First-principles data

C2H6N4O4PRb (Fdd2, No. 43); r2SCAN + spin-orbit coupling; valence-band spin splitting Δ_v 0.00 meV; spin splitting of the conduction band 1 meV
Sr2HfTe4 (Pbam, No. 55); r2SCAN + spin-orbit coupling; valence-band spin splitting Δ_v 0.00 meV; spin-splitting parameter α of the valence band 0.00 eV Å; spin splitting of the conduction band 0.00 meV; SOC-induced spin-splitting parameter α (conduction band) 0.00 eV Å
C15H15Cl2N3O4 (P-1, No. 2); r2SCAN + spin-orbit coupling; valence-band spin splitting Δ_v 0.00 meV; spin-splitting parameter α of the valence band 0.00 eV Å; spin splitting of the conduction band 0.00 meV; SOC-induced spin-splitting parameter α (conduction band) 0.00 eV Å
LiGe2N3 (Cmc2_1, No. 36); r2SCAN + spin-orbit coupling; valence-band spin splitting Δ_v 3 meV; spin splitting of the conduction band 0.00 meV